{"formula": "Hf2TiNi9", "sg": "R-3m", "xc": "r2SCAN", "formation enthalpy [eV atom⁻¹]": -0.5}
{"formula": "Lu2MnO3(CN2)", "sg": "P-6m2", "xc": "r2SCAN+rVV10", "formation enthalpy [eV atom⁻¹]": -2.2}
{"formula": "monoclinic Co3RhSi2", "sg": "P21/m", "case": "NSP calculation", "xc": "r2SCAN", "formation enthalpy [eV atom⁻¹]": -0.4}
{"formula": "orthorhombic lithium iron nitride (Li3FeN2)", "sg": "Ibam", "xc": "HSE06", "formation enthalpy [eV atom⁻¹]": -0.5}
{"formula": "cubic Zr4CoPd4Sn4", "sg": "P-43m", "xc": "r2SCAN", "formation enthalpy [eV atom⁻¹]": -0.7}
{"formula": "tetragonal Ti5Mn3C", "sg": "P4/mmm", "xc": "PBEsol", "formation enthalpy [eV atom⁻¹]": -0.4}
{"formula": "Al2B", "sg": "P2/m", "xc": "r2SCAN", "formation enthalpy [eV atom⁻¹]": 0.0}
{"formula": "orthorhombic Mn3AlAs3", "sg": "Cmcm", "xc": "r2SCAN+rVV10", "formation enthalpy [eV atom⁻¹]": -0.1}
{"formula": "monoclinic BaTa5Ni3", "sg": "C2/m", "xc": "r2SCAN", "formation enthalpy [eV atom⁻¹]": -0.1}
{"formula": "orthorhombic ZrSnS3", "sg": "Pnma", "xc": "r2SCAN+rVV10", "formation enthalpy [eV atom⁻¹]": -1.3}
{"formula": "hexagonal Hf6V2Ge", "sg": "P-62m", "xc": "r2SCAN", "formation enthalpy [eV atom⁻¹]": -0.1}
{"formula": "SiAsS", "sg": "P-1", "xc": "r2SCAN+rVV10", "formation enthalpy [eV atom⁻¹]": -0.4}
{"formula": "orthorhombic YCoSi2", "sg": "Cmcm", "xc": "r2SCAN", "formation enthalpy [eV atom⁻¹]": -0.7}
{"formula": "tetragonal MnNb15O11", "sg": "P4/mmm", "xc": "PBEsol", "formation enthalpy [eV atom⁻¹]": -1.7}
{"formula": "SrCo2GeO6", "sg": "P-31m", "case": "no spin", "xc": "r2SCAN+U", "formation enthalpy [eV atom⁻¹]": -1.9}
{"formula": "tetragonal CuMg3SbF5", "sg": "P4/nbm", "xc": "r2SCAN+rVV10", "formation enthalpy [eV atom⁻¹]": -2.7}
{"formula": "orthorhombic Cu2O(NO3)F", "sg": "Fdd2", "xc": "r2SCAN+rVV10", "formation enthalpy [eV atom⁻¹]": -0.7}
{"formula": "trigonal GaSnTaS5", "sg": "P-3", "case": "NSP calculation", "xc": "r2SCAN+rVV10", "formation enthalpy [eV atom⁻¹]": -0.8}
{"formula": "trigonal InGeSb", "sg": "P3", "xc": "r2SCAN+rVV10", "formation enthalpy [eV atom⁻¹]": -0.1}
{"formula": "Au2MoO4(CO2)", "sg": "P-1", "xc": "r2SCAN+rVV10", "formation enthalpy [eV atom⁻¹]": -1.2}
{"formula": "YScVN3", "sg": "P3m1", "xc": "r2SCAN", "formation enthalpy [eV atom⁻¹]": -1.7}
{"formula": "monoclinic ordered ZnSnAs1.5P0.5", "sg": "C2", "xc": "r2SCAN+rVV10", "formation enthalpy [eV atom⁻¹]": -0.3}
{"formula": "rhombohedral LiCrTc2O6", "sg": "R3", "xc": "r2SCAN+U", "formation enthalpy [eV atom⁻¹]": -2.0}
{"formula": "orthorhombic Mn2PdBi2", "sg": "Imm2", "xc": "r2SCAN+rVV10", "formation enthalpy [eV atom⁻¹]": -0.1}